Simulation summary

SCAN+rVV10 gives the (110) surface of monoclinic K2NbCl2Br4 in C2/m (11.7 Å thin film) a DOS near EF (about ±0.2 eV) of 1.187 states/eV per atom.
HSE06 predicts that a (10-10) slab of triiron aluminide (approximately 9 Å in thickness, {10-10}-oriented with respect to the parent hexagonal axes) has a DOS near EF (about ±0.2 eV) of 0.274 states/eV per atom, a spin polarization near EF of -22.56 % and a max. atomic spin moment ms of 3.026 Bohr magnetons.
LDA predicts that the (10-11) surface of rhombohedral Ti7Cr6 in R-3m (4.1 Å thin film) has a DOS near EF (about ±0.2 eV) of 1.620 states/eV per atom.
PBEsol gives the (11-20) surface of TiWP2 in P-3m1 (11.2 Å film) a DOS near EF (about ±0.2 eV) of 0.663 states/eV per atom.
r2SCAN gives the (100) surface of TiRhPtZn in I-4m2 (4.0 Å film) a DOS near EF (about ±0.2 eV) of 0.640 states/eV per atom.
r2SCAN predicts that the (11-20) surface of Co3Ag in P-6m2 (5.2 Å film) has a DOS near EF (about ±0.2 eV) of 0.775 states/eV per atom and a max. atomic spin moment ms of 2.081 Bohr magnetons.
HSE06 gives the (010) surface of monoclinic Sr4Ca3Zn2 in C2/m (6.3 Å thin film) a DOS near EF (about ±0.2 eV) of 0.863 states/eV per atom.
SG4 predicts that the (11-20) surface of hexagonal Mg4IrPtAl2 in P-6m2 (10.8 Å thin film) has a DOS near EF (about ±0.2 eV) of 0.544 states/eV per atom.
SCAN+rVV10 gives the (101) surface of tetragonal TaMo3 in P4/nmm (9.2 Å thin film) a DOS near EF (about ±0.2 eV) of 0.764 states/eV per atom.
LDA predicts that the (0001) surface of rhombohedral Sc2Pd2Sn in R-3m (4.9 Å thin film) has a DOS near EF (about ±0.2 eV) of 0.992 states/eV per atom.
HSE06 predicts that the (100) surface of orthorhombic InTeS in Cmcm (7.8 Å thin film) (remark: doubtful) has a DOS near EF (about ±0.2 eV) of 0.267 states/eV per atom.
r2SCAN gives a (10-10) slab of PrCd2 (ca. 9 Å thick) a DOS near EF (about ±0.2 eV) of 1.192 states/eV per atom, a spin polarization near EF of 41.09 % and a max. atomic spin moment ms of 2.592 Bohr magnetons.
optB86b-vdW predicts that the (100) surface of tetragonal Cu5Al2Si in I4/mmm (9.4 Å thin film) (remark: doubtful) has a DOS near EF (about ±0.2 eV) of 0.375 states/eV per atom.
r2SCAN gives the (010) surface of orthorhombic Al2B3As3Sb2 in Imm2 (5.6 Å thin film) (remark: doubtful: the cells may differ in a second way, such as a distortion that only some of them made, so their differences needn't come from the stated change) a DOS near EF (about ±0.2 eV) of 0.306 states/eV per atom.
optB88-vdW gives the (001) surface of orthorhombic Au3In in Pmmn (10.3 Å thin film) a DOS near EF (about ±0.2 eV) of 0.341 states/eV per atom.
rev-vdW-DF2 predicts that CdO in I4/mcm has a DOS near EF (about ±0.2 eV) of 0.103 states/eV per atom.
r2SCAN+D3(BJ) gives the (110) surface of cubic PdAgZn2 in Fm-3m (10.8 Å thin film) a DOS near EF (about ±0.2 eV) of 0.323 states/eV per atom.
PBEsol predicts that the (11-20) surface of hexagonal V4ZnGeC2 in P-6m2 (4.4 Å thin film) has a DOS near EF (about ±0.2 eV) of 0.561 states/eV per atom.
r2SCAN predicts that hexagonal Ti3Nb3GeSi2 in P-62m has a DOS near EF (about ±0.2 eV) of 0.748 states/eV per atom.
optB88-vdW gives orthorhombic Y2IrSi in Amm2 a DOS near EF (about ±0.2 eV) of 0.689 states/eV per atom and a mean Fermi velocity ⟨vF⟩ of 3.051 10⁵ m/s.
rev-vdW-DF2 predicts that the (100) surface of tetragonal ruthenium monoboride in I41md (8.5 Å thin film) has a DOS near EF (about ±0.2 eV) of 0.687 states/eV per atom.
r2SCAN gives rhombohedral Mn2Bi3 in R-3c a DOS near EF (about ±0.2 eV) of 0.529 states/eV per atom, a spin polarization near EF of -22.23 % and a max. atomic spin moment ms of 3.968 Bohr magnetons.
HSE06 predicts that the (11-20) surface of trigonal Hf2TaC2N in P3m1 (4.8 Å thin film) has a DOS near EF (about ±0.2 eV) of 0.296 states/eV per atom.
HISS+SOC predicts that the (110) surface of tetragonal CaLaS2 in P4/mmm (14.3 Å thin film) has a DOS near EF (about ±0.2 eV) of 0.271 states/eV per atom.
HSE06 gives the (100) surface of tetragonal SrIr2In2 in P4/nmm (6.7 Å thin film) a DOS near EF (about ±0.2 eV) of 0.420 states/eV per atom.
BLYP predicts that the (100) surface of orthorhombic La6Ag5Al in Cmmm (7.9 Å thin film) has a DOS near EF (about ±0.2 eV) of 1.232 states/eV per atom.
HSE06 gives the (11-20) surface of trigonal Pt2NiCuAl6 in P3m1 (6.2 Å thin film) a DOS near EF (about ±0.2 eV) of 0.335 states/eV per atom.
HSE06 gives the (10-10) surface of hexagonal Y3PdZn3Ge2 in P-62m (5.9 Å thin film) a DOS near EF (about ±0.2 eV) of 0.443 states/eV per atom.
r2SCAN predicts that the (010) surface of orthorhombic Y2ScAu in Imm2 (5.1 Å thin film) has a DOS near EF (about ±0.2 eV) of 1.926 states/eV per atom.
r2SCAN+D3(BJ) predicts that a sheet of HfZrTaS6 in P312 (1 layer) has a DOS near EF (about ±0.2 eV) of 0.419 states/eV per atom.
PBEsol gives the (100) surface of tetragonal Pt4Ni5 in I4/mmm (15.6 Å thin film) a DOS near EF (about ±0.2 eV) of 1.681 states/eV per atom, a spin polarization near EF of -53.20 % and a max. atomic spin moment ms of 0.845 Bohr magnetons.
r2SCAN+SOC gives the (11-20) surface of rhombohedral Au2GeSb in R-3m (7.9 Å thin film) a DOS near EF (about ±0.2 eV) of 0.478 states/eV per atom.